Simulation summary

Calculations on a Ga atom (bonded to 5 O at 1.86 to 2.11 Å) in amorphous form of InGaZnO4 (pristine, quenched model 1) with HSE06 on r²SCAN geometries (remark: such values missed their lab check; a learned potential made the glass) yield a nuclear quadrupole coupling constant C_Q of ⁷¹Ga of -27.8 MHz.